Calculated properties

rock salt magnesium oxide, nitrogen at the oxygen position, charge +2, spin 1/2, about C2v symmetry, nucleus: Mg with 5 O at 2.01 to 2.11 Å and 1 N at 2.33 Å, 2.33 Å from the atom with the most spin, mean of 2 alike
functional: DD-PBE0 on HSE06 geometries
remark: this charge is never the stable one
quadrupole coupling eQVzz/h of ²⁵Mg: 5.56 MHz
net spin on the atom (in its Voronoi cell): 0.022 electrons